formula, space group, case, theory, remark, ionization potential [eV], lab value
Al5P4As, I-4, "(100) surface, 13.2 Å film", LDA, -, 5.03, -
rutile-type SiO₂ (110), -, t_film = 14.8 Å, HSE06@PBE, -, 9.26, SiO2 (amorphous): ionisation energy = 9.4 eV
beta-GaSe, P6₃/mmc, "2D form, 1L", HSE06@PBE, -, 6.29, GaSe (phase not stated): ionisation energy = 5.4 eV
LiCoF4, P21/c, "(010) surface, 7.2 Å film", PBE, not the ground state, 7.62, -
S2 W1, -, 2D form, r2SCAN, -, 5.88, -
hexagonal diamond Sn (10-10), -, "hydrogen-terminated film, 4.0 Å thick", PBE, -, 4.90, -
ZnCl2, P42/nmc, "sheet, 5 layers", HSE06@PBE, -, 8.74, -
CdI2-type PtO₂, -, "2D form, 5 ML", WC, -, 7.13, -
4H-SnS₂, P6₃mc, "2D form, 1L", PBE+D3(BJ), -, 6.76, "SnS2 (P-3m1): ionisation energy = 6.44 eV (single crystal, 300 K, slight surface contamination, possible band bending, XPS)"
monoclinic Sb4 Se3 Te3, Pm, "2D form, 1L", LDA, doubtful, 4.61, -
rhombohedral Bi₂Se₃, R-3m, "2D form, 3 ML", PBE+D3(BJ), -, 5.47, -
monoclinic S1 Se3 W2, Cm, "2D form, 1L", optB86b-vdW, doubtful, 5.54, -
t-ZrO₂ (100), -, t_film = 7.2 Å, PBEsol, -, 5.87, -
H1 Si4, -, "2D form, H → Br in the outermost H layer", HSE06@PBE, -, 5.67, -
trigonal Al1 As1 In2 Sb2 (11-20), P3m1, t_film = 6.6 Å, HSEsol, -, 5.30, -
trigonal As1 Ga1 In1 N1 (11-20), P3m1, t_film = 7.1 Å, LDA, -, 4.77, -